{"formula": "Li₂VBr₄", "sg": "No. 65", "xc": "r2SCAN+U", "hole mass parallel to the c-axis [m_e]": 4.6, "hole effective mass along the a axis [m_e]": 8.7, "b-axis hole effective mass [m_e]": 16}